Computed values

V_O in TaN(001)/a-SiO2/TaN(001) with 4.0×10¹⁴ cm⁻² extra O, 2.0 angstrom from the electrode's outer atomic plane at interface no. 2, bonding partners 1 Si and 1 Ta, 8.0×10¹³ per square centimetre
functional: hybrid DFT (HSE06)
remark: one site in one model; in the electrode's N vacancy, the O ends in a void beside the site; not checked against measurements
ΔE(O at this site → O interstitial inside the metal electrode), negative if downhill: 4.76 eV
O scavenging energy, site to pre-existing electrode N vacancy (negative if favorable): 4.43 eV